First-principles data

DFT-r2SCAN gives V_Ca–C_i in CaSi (Cmcm) (remark: only metastable, as the same atoms are lower as a pair) an Ω_rel (supercell size: 192 sites) of -3.1 Å³, a shortest defect–Si distance of 1.84 angstrom, a distance from the C defect atom to the center of the vacant site of 1.78 angstrom and a Bader net charge of the carbon atom forming the defect of -2.41 e. DD-r2SCAN predicts that V_O–Sr_Hf in ferroelectric orthorhombic HfO2 (ground-state configuration in each charge state) (remark: not checked against measurements) has a defect relaxation volume in charge state -2 at E_F = E_VBM of 11.1 Å³, a relaxation volume for q = -2, E_F at the CBM of 7.5 Å³, a rate of change of the formation energy with equibiaxial tensile strain in (001), charge -2, Fermi level at the top of the valence band of -204 meV/% and a strain sensitivity of the charged-state formation energy at the VBM, q = -2, uniaxial tensile stress along [100], signed per unit tensile strain of -24 meV/%. DD-r2SCAN predicts that C on Si's site next to C on Si's site in α-quartz SiO2 (P3221) (in its lowest form at each charge) (remark: not checked against measurements) has a defect relaxation volume in charge state +1 at E_F = E_VBM of -23.7 Å³ and a relaxation volume for q = +1, E_F at the CBM of -3.0 Å³. DFT-HSE06 gives V_O–Ga_Zr in monoclinic O2Zr (ground-state configuration in each charge state) (remark: not checked against measurements) a defect relaxation volume in charge state +1 at E_F = E_VBM of -3.7 Å³, a relaxation volume for q = +1, E_F at the CBM of -4.2 Å³, a rate of change of the formation energy with equibiaxial tensile strain in (001), charge +1, Fermi level at the top of the valence band of 130 meV/% and a strain sensitivity of the charged-state formation energy at the VBM, q = +1, uniaxial tensile stress along [100], signed per unit tensile strain of 45 meV/%. DFT-HSE06 gives Ti_Hf–Al_Zr in HfO4Zr (Pc) (ordered alloy, lowest-energy configuration for each charge state) (remark: not checked against measurements) a defect relaxation volume in charge state -2 at E_F = E_VBM of -0.5 Å³ and a relaxation volume for q = -2, E_F at the CBM of -4.0 Å³. DFT-r2SCAN predicts that B on Si's site next to C on Si's site in 4H-SiC (P63mc) (in its lowest form at each charge) (remark: not checked against measurements) has a V_rel (q = 0) of -13.2 Å³, a slope of the defect formation energy versus biaxial strain in the (001) plane (tensile positive) for charge state 0 of 311 meV/%, a lowest slope of formation energy vs. tensile strain among defect orientations, uniaxial stress along [100], charge 0 of 75 meV/% and a dE_f/dε for uniaxial stress ∥ [100] (ε > 0 in tension, q = 0, max. over orientations) of 177 meV/%. DFT-HSE06 gives Ga_Ge–C_Ge in diamond-cubic Ge (Fd-3m) (ground-state configuration in each charge state) a defect relaxation volume in charge state -1 at E_F = E_VBM of -27.5 Å³, a relaxation volume for q = -1, E_F at the CBM of -35.6 Å³, a rate of change of the formation energy with equibiaxial tensile strain in (001), charge -1, Fermi level at the top of the valence band of 162 meV/%, a dE_f/dε for uniaxial stress ∥ [110] (ε > 0 in tension, q = -1, E_F = E_VBM, min. over orientations) of 77 meV/% and a max. dE_f/dε over orientations (uniaxial stress ∥ [110], tensile ε > 0, q = -1, E_F = E_VBM) of 81 meV/%. DFT-HSE06 gives K_i in theta-Al2O3 (at the energy minimum of the migration path) (remark: not checked against measurements) a defect relaxation volume in charge state +1 at E_F = E_VBM of 18.9 Å³ and a relaxation volume for q = +1, E_F at the CBM of 26.2 Å³. DFT-PBEsol predicts that Sn_i in bixbyite O3Sc2 (at the energy minimum of the migration path) (remark: a rival form or path lies close; not checked against measurements) has a defect relaxation volume in charge state +4 at E_F = E_VBM of 16.6 Å³ and a relaxation volume for q = +4, E_F at the CBM of 20.5 Å³. DFT-r2SCAN gives Hf on In's site next to Zn on In's site in bixbyite In2O3 (Ia-3) (in its lowest form at each charge) (remark: not checked against measurements) a V_rel (q = 0) of -5.8 Å³, a lower bound over defect orientations of the formation energy change per unit tensile biaxial strain in the (001) plane, defect charge 0 of 56 meV/%, a biaxial strain coefficient of the defect formation energy ((001) plane, tensile positive), highest value over all orientations, charge state 0 of 73 meV/%, a lowest slope of formation energy vs. tensile strain among defect orientations, uniaxial stress along [110], charge 0 of 16 meV/% and a dE_f/dε for uniaxial stress ∥ [110] (ε > 0 in tension, q = 0, max. over orientations) of 34 meV/%. DFT-HSE06 gives Pt on Si's site next to interstitial Li in diamond cubic Si (Fd-3m) (in its lowest form at each charge) (remark: the spin is unsure) a V_rel (q = 0) of 4.1 Å³, a lower bound over defect orientations of the formation energy change per unit tensile biaxial strain in the (001) plane, defect charge 0 of -142 meV/%, a biaxial strain coefficient of the defect formation energy ((001) plane, tensile positive), highest value over all orientations, charge state 0 of 23 meV/%, a lowest slope of formation energy vs. tensile strain among defect orientations, uniaxial stress along [110], charge 0 of -108 meV/% and a dE_f/dε for uniaxial stress ∥ [110] (ε > 0 in tension, q = 0, max. over orientations) of 20 meV/%. DD-r2SCAN predicts that Ga_As–Cu_Ga in cubic AsGa (ground-state configuration in each charge state) has a defect relaxation volume in charge state -2 at E_F = E_VBM of 0.3 Å³, a relaxation volume for q = -2, E_F at the CBM of -36.2 Å³, a rate of change of the formation energy with equibiaxial tensile strain in (001), charge -2, Fermi level at the top of the valence band of -2 meV/%, a dE_f/dε for uniaxial stress ∥ [110] (ε > 0 in tension, q = -2, E_F = E_VBM, min. over orientations) of -46 meV/% and a max. dE_f/dε over orientations (uniaxial stress ∥ [110], tensile ε > 0, q = -2, E_F = E_VBM) of 44 meV/%. DFT-HSE06 predicts that H_i–Ca_Y in cubic O3Y2 (Ia-3) (ground-state configuration in each charge state) (remark: not checked against measurements) has a V_rel (q = 0) of 4.4 Å³, a lower bound over defect orientations of the formation energy change per unit tensile biaxial strain in the (001) plane, defect charge 0 of -64 meV/%, a biaxial strain coefficient of the defect formation energy ((001) plane, tensile positive), highest value over all orientations, charge state 0 of -12 meV/%, a lowest slope of formation energy vs. tensile strain among defect orientations, uniaxial stress along [110], charge 0 of -38 meV/% and a dE_f/dε for uniaxial stress ∥ [110] (ε > 0 in tension, q = 0, max. over orientations) of 0 meV/%. DFT-PBEsol gives V_N–S_N in cubic BN (at the energy minimum of the migration path) (remark: the pair may not be bound; not checked against measurements) a defect relaxation volume in charge state +2 at E_F = E_VBM of 8.4 Å³ and a relaxation volume for q = +2, E_F at the CBM of 9.2 Å³. DD-r2SCAN gives Li_Ga–Be_Ga in β-Ga2O3 (ground-state configuration in each charge state) (remark: not checked against measurements) a V_rel (q = 0) of -0.9 Å³.